Simulation summary

Crystal	System	Method	Remark	Result
oxygen vacancy near the a-SiO₂/a-InGaZnO₄ interface (model 2)	interface 1, depth 1.2 Å into a-InGaZnO₄, CN(In) = 1, CN(Zn) = 2	HSE	one site in one model	net spin moment of the cell at charge +1 1 Bohr magnetons; d_min(Zn-In) across the vacancy, q = +1 3.14 Å; Hirshfeld spin moment of the Zn atom carrying the most spin, charge state +1 0.26 Bohr magnetons
normal near-interface Si-Si bond with S introduced at the site in model 3 of the SiO₂/Si(001) stack	at a depth of 1.6 Å in the Si from interface 1	HSE	one site in one model	net spin moment of the cell at charge 0 0.00 Bohr magnetons; shortest interatomic distance from the S atom to a bonded neighbour, Si, charge state 0 2.118 Å; IAO partial charge on S (charge state 0) -0.45 e
a C dangling bond (backed by three Si, a C adatom over a second-layer C) near the interface of SiO2 on the polar faces of 4H-SiC (model 2)	0.4 Å into the amorphous SiO2 from interface 1, the Si face, (0001), of 4H-SiC against SiO2	HSE	one site in one model	net spin moment of the cell at charge +1 0.00 Bohr magnetons; C–C bond length, the shortest bond of the C atom, in charge state +1 1.685 Å; IAO partial charge on C (charge state +1) -0.63 e
V_O + NH complex near the a-Al₂O₃/a-InGaZnO₄ interface	6.4 Å into the a-InGaZnO₄ from interface 1	HSE	one site in one model; the passivant doesn't stay bonded at the defect	net spin moment of the cell at charge +4 2 Bohr magnetons; Hirshfeld spin moment of the N atom carrying the most spin, charge state +4 0.84 Bohr magnetons